Calculations on the interstitial-interstitial H–N complex in Ru (space group P63/mmc) (supercell of 96 sites, d(H–N) = 5.06 Å, no host neighbors in common, CN(H–Ru) = 6, CN(N–Ru) = 6) with PBEsol on rescaled r2SCAN geometries (remark: not checked against measurements) yield a binding energy (positive if they attract) of -0.015 eV.